1. 2H-AlN, Ca atom occupying an Al lattice site, charge +1, spin 1, about Cs symmetry, nucleus: Al with 4 N at 1.85 to 1.94 Å, 1.94 Å from the atom with the most spin, mean of 2 alike: r2SCAN on HSE06 geometries ²⁷Al quadrupolar coupling constant 8.64 MHz, N↑ − N↓ in the atom's Voronoi cell -0.003 electrons
2. polar orthorhombic HfO2 [No. 29], pair made of H in an interstitial position and an Al atom occupying a Hf lattice site, charge +1, spin 1/2, about C1 symmetry, nucleus: Al with 5 O at 1.85 to 1.97 Å and 1 H at 2.12 Å, part of the defect, 2.47 Å from the atom with the most spin: r2SCAN on HSE06 geometries (remark: a lower, rearranged state exists; the electron may be partly the host's own) ²⁷Al quadrupolar coupling constant 5.23 MHz, N↑ − N↓ in the atom's Voronoi cell -0.001 electrons
3. corundum (Al2O3), pair made of a Ge atom occupying an Al lattice site and a C atom occupying an O lattice site, charge +1, spin 1, about C1 symmetry, nucleus: Al with 5 O at 1.84 to 1.97 Å and 1 C at 1.98 Å, 1.98 Å from the atom with the most spin: r2SCAN on HSE06 geometries ²⁷Al quadrupolar coupling constant -5.43 MHz, N↑ − N↓ in the atom's Voronoi cell 0.040 electrons
4. HfSiO4 [No. 141], pair made of a P atom occupying a Si lattice site and an Al atom occupying a Si lattice site, charge +1, spin 1/2, about Cs symmetry, nucleus: Al with 4 O at 1.70 to 1.81 Å, part of the defect, 1.81 Å from the atom with the most spin: HSE06 (remark: the sign means little, as η is near 1) ²⁷Al quadrupolar coupling constant 13.2 MHz, EFG asymmetry parameter η 0.97
5. bixbyite In2O3 [Ia-3], Al on In's site next to Ga on In's site, charge +1, spin 1/2, on the In site with 6 O at a mean 2.18 Å and the In site with 6 O at a mean 2.19 Å, about C1 symmetry, nucleus: Al with 6 O at 1.91 to 2.05 Å, part of the defect, 1.96 Å from the atom with the most spin: r2SCAN on HSE06 geometries ²⁷Al quadrupolar coupling constant 3.72 MHz, N↑ − N↓ in the atom's Voronoi cell -0.009 electrons
6. ordered Hf0.5Zr0.5O2 [No. 7], pair made of a N atom occupying an O lattice site and an Al atom occupying a Zr lattice site, polar orthorhombic phase, Hf and Zr in alternate (001) planes, charge +3, spin 1/2, on the O site with 1 Hf and 2 Zr at a mean 2.11 Å, about C1 symmetry, nucleus: Al with 4 O at 1.79 to 1.90 Å, 1 N at 1.94 Å, 1 Hf at 2.92 Å and 1 Zr at 2.92 Å, part of the defect, 1.94 Å from the atom with the most spin: PBEsol on HSE06 geometries ²⁷Al quadrupolar coupling constant 12.4 MHz, N↑ − N↓ in the atom's Voronoi cell 0.018 electrons
7. monoclinic ZrO2, pair made of F in an interstitial position and an Al atom occupying a Zr lattice site, charge -1, spin 1/2, about C1 symmetry, nucleus: Al with 5 O at 1.83 to 2.14 Å, part of the defect, 3.62 Å from the atom with the most spin: DD-PBE0 on HSE06 geometries (remark: this charge is never the stable one) ²⁷Al quadrupolar coupling constant 6.80 MHz, N↑ − N↓ in the atom's Voronoi cell 0.000 electrons